According to DFT-HSE06, BaTeO3 in P21/m has a magnetization M of 0.0 Bohr magnetons per atom. According to r²SCAN+U, CuCdO2 in C2/c has a magnetization M of 0.0 Bohr magnetons per atom.